DFT results

Task: estimate the HSE06 hybrid DFT result for O-site C in zincite (ZnO) (charge state +4, C relaxed off-center, resembling an interstitial–vacancy pair) (remark: from a small supercell, whose images affect the defect strongly; rough, as an atom is too loosely held to be harmonic; the force constants are rough).
Answer: stretching force constant between C and O (the nearest O among the neighbors of C and of its starting site) 111.9 eV/Å², stretching force constant between C and Zn (the nearest Zn among the neighbors of C and of its starting site) 2.2 eV/Å², stretching force constant between C and Zn (the 2nd to 3rd nearest Zn among the neighbors of C and of its starting site) 0.0 eV/Å² and stretching force constant between C and Zn (the 4th nearest Zn among the neighbors of C and of its starting site) 0.2 eV/Å²